Calculated properties

clean molybdenum (110) surface, inhibitor layer of butylphosphonic acid (bound by BuPO3H2 → PC4H10O3* + ½ H2), in-plane cell area 1.54 nm² / rev-vdW-DF2//r²SCAN+rVV10 (remark: r2SCAN+rVV10 missed its lab check on layers' densities and losses) / differential reaction energy per molecule between coverages of 0 and 0.7 nm⁻²: -2.81 eV / differential reaction energy per molecule between coverages of 0.7 and 1.3 nm⁻²: -2.77 eV / differential reaction energy per molecule between coverages of 1.3 and 2 nm⁻²: -2.79 eV / differential reaction energy per molecule between coverages of 2 and 2.6 nm⁻²: -2.83 eV / differential reaction energy per molecule between coverages of 2.6 and 3.3 nm⁻²: -2.85 eV / differential reaction energy per molecule between coverages of 3.3 and 3.9 nm⁻²: -3.17 eV
bare W(110) substrate, ordered monolayer of the thiol C11H22S (R-SH → RS* + ½ H2, R = undec-10-enyl) / rev-vdW-DF2 (remark: not checked against measurements; a small difference, which magnifies errors) / grafting energy per additional molecule between grafting densities of 3.54 and 4.04 nm⁻² (negative = favourable): -2.5 eV / grafting energy per additional molecule between grafting densities of 4.04 and 4.72 nm⁻² (negative = favourable): -3.4 eV
bare (001) surface of the monoclinic polymorph of HfO$_2$, ordered monolayer of the phosphonic acid C10H6F17O3P (R-PO(OH)2 → RPO3H* + H*, R = 1H,1H,2H,2H-perfluorodecyl, H* on a surface anion) / rev-vdW-DF2 (remark: not checked against measurements; a small difference, which magnifies errors; at one density or more, includes a rearrangement of the surface; at one density or more, protons moved, so the layer isn't quite the equation's product) / grafting energy per additional molecule between grafting densities of 2.53 and 3.79 nm⁻² (negative = favourable): -3.4 eV
bare (0001)-oriented α-Al$_2$O$_3$ substrate, ordered monolayer of the phosphonic acid C12H24F3O3P (R-PO(OH)2 → RPO3H* + H*, R = 12,12,12-trifluorododecyl, H* on a surface anion) / BEEF-vdW on rev-vdW-DF2 geometries (remark: not checked against measurements; a small difference, which magnifies errors; at one density or more, protons moved, so the layer isn't quite the equation's product; at one density or more, includes a rearrangement of the surface) / grafting energy per additional molecule between grafting densities of 2.56 and 3.41 nm⁻² (negative = favourable): -2.2 eV
a-SiO$_2$ with a surface OH coverage of 4.1 per nm², inhibitor layer of aniline (bound by aniline + OH* → C6H6N* + H2O), in-plane cell area 1.45 nm² / optB88-vdW//r²SCAN+rVV10 (remark: r2SCAN+rVV10 missed its lab check on layers' densities and losses; one patch of a glass that a learned potential made; the full layer is unfavourable at 200 °C and 100 Pa; the slab has a lower form; this layer may not form) / differential reaction energy per molecule between coverages of 2.8 and 3.4 nm⁻²: 0.15 eV / differential reaction energy per molecule between coverages of 3.4 and 4.1 nm⁻²: 0.56 eV
bare Cu(111) substrate, ordered monolayer of the carboxylic acid C7HF5O2 (R-COOH → RCOO* + ½ H2, R = pentafluorophenyl) / BEEF-vdW on rev-vdW-DF2 geometries (remark: not checked against measurements; a small difference, which magnifies errors) / grafting energy per additional molecule between grafting densities of 2.60 and 3.04 nm⁻² (negative = favourable): -1.1 eV / grafting energy per additional molecule between grafting densities of 3.04 and 3.64 nm⁻² (negative = favourable): -1.4 eV
bare Ru(0001) substrate, ordered monolayer of the thiol C12H23F3S (R-SH → RS* + ½ H2, R = 12,12,12-trifluorododecyl) / rev-vdW-DF2 (remark: not checked against measurements; a small difference, which magnifies errors) / grafting energy per additional molecule between grafting densities of 3.17 and 3.97 nm⁻² (negative = favourable): -2.7 eV / grafting energy per additional molecule between grafting densities of 3.97 and 4.54 nm⁻² (negative = favourable): -3.2 eV
native copper oxide modeled as Cu$_2$O(100) with 5.6 bridging OH nm⁻², inhibitor layer of butanal (bound by butanal → C4H8O*), in-plane cell area 1.43 nm² / rev-vdW-DF2//r²SCAN+rVV10 (remark: r2SCAN+rVV10 missed its lab check on layers' densities and losses; sensitive to the site; this layer may not form) / differential reaction energy per molecule between coverages of 0 and 0.7 nm⁻²: -0.04 eV / differential reaction energy per molecule between coverages of 0.7 and 1.4 nm⁻²: -0.44 eV / differential reaction energy per molecule between coverages of 1.4 and 2.1 nm⁻²: -0.33 eV / differential reaction energy per molecule between coverages of 2.1 and 2.8 nm⁻²: -0.86 eV / differential reaction energy per molecule between coverages of 2.8 and 3.5 nm⁻²: -0.35 eV / differential reaction energy per molecule between coverages of 3.5 and 4.2 nm⁻²: -0.48 eV